crystal; case; theory; remark; axial component b of the ¹⁰⁷Ag hyperfine tensor (A∥ = A_iso + 2b) [MHz]
B4 ZnO; pair made of a nitrogen-on-oxygen substitution and a silver-on-zinc substitution, charge +1, spin 1/2, about Cs symmetry, nucleus: Ag with 1 N at 2.12 Å, 2 O at 2.32 to 2.33 Å and 1 Zn at 2.71 Å, part of the defect, 2.12 Å from the atom with the most spin; HSE06; "transition-metal guests' couplings missed their lab check; this charge is never the stable one; the ground state is unsure; the orbital term is left out, and may be large"; 12.3